Simulation summary

TiW2Al6 in C222, at 9 GPa | SCAN | DOS within ~0.2 eV of EF: 0.756 states/eV per atom
SnSbSe in Pnna, on the lattice of SnAsSe | B1WC | theoretical Eg^dir: 1.810 eV
Ba3 Sn5 in Cmcm, (001) plane strained biaxially by +3% | DFT-PBEsol | E_strain: 12.21 meV per atom | average in-plane normal stress (+ tensile, − compressive): 1.905 GPa
SbAlO3 in Cm | OFR2 | theoretical Eg^dir: 2.844 eV